Compound, Symmetry, System, Method, Remark, Result
BiCd2O6Y, R3, "V_Cd[0] (site 1 of 2), 40-atom supercell, elemental reference states", PET-OMat-S+D3(BJ) (machine-learned potential), -, defect formation energy 5.22 eV
Ti6HfCN6, R3m, "O substituting for N (site 6 of 6), 16.7% O", DFT (r2SCAN), -, lattice constant a 3.052 Å; lattice constant c 51.91 Å; mean distance from the doped site to its 6 nearest neighbours 2.214 Å; change in volume per atom 0.700 %
BiN2Sc4Sn (11-20) surface, P-6m2, d_slab = 6.6 Å, PET-OMat-S (machine-learned potential), -, surface energy 1.04 J/m2
AgNi2Zr2, P4/mbm, -, EV93, -, density of states within about 0.2 eV of the Fermi level 0.796 states/eV per atom
Cu2La2O5, Pbam, -, HSE03, -, density of states within about 0.4 eV of the Fermi level 0.198 states/eV per atom
MoPd3Pt3 (0001) surface, P63/m, d_slab = 6.7 Å, hybrid DFT (HSE06), -, work function 5.21 eV
ordered Hf0.25Zr0.75TiGe, Amm2, -, PET-OMat-S (machine-learned potential), -, energy of formation -0.73 eV/atom
HfPdRhSn, F-43m, -, DFT-PBEsol, -, bulk modulus 182 GPa
Ir2Si2Sr (100) surface, P4/nmm, d_slab = 8.3 Å, DFT (r2SCAN), -, mean distance to the nearest neighbour 2.542 Å; distance between the film's outermost nuclei 6.619 Å; shortest distance between two atoms 2.352 Å
WAlO4, Cmmm, "B substituting for O (next to 1 Al and 2 W), 12.5% B", DFT (r2SCAN), -, density of states within about 0.4 eV of the Fermi level 0.271 states/eV per atom
ordered PtS1.5Se0.5, -, "Te_S (site 1 of 3) in a sheet, dopant: Te, 8.33%", HLE17, doubtful, ionization energy 7.22 eV
AlCuGa2Sr (100) surface, I-4m2, d_slab = 4.2 Å, DFT (r2SCAN), -, surface energy 1.00 J/m2
ordered Ta0.5Nb0.5W (110) surface, Fm-3m, d_slab = 9.1 Å, r2SCAN+SOC, -, surface energy 2.98 J/m2
Mo8Nb2W (001) surface, C2/m, d_slab = 20.4 Å, hybrid DFT (HSE06), doubtful: it includes the strain energy of another functional's geometry, surface energy 3.49 J/m2
O7Si2Y2, P21/m, "Cd_Y, 1 in every 8 substituted", vdW-DF2, doubtful: it includes the strain energy of another functional's geometry, substitution energy 8.97 eV
Ag2Al2Y (110) surface, P4/nmm, d_slab = 8.5 Å, N12, -, work function 3.86 eV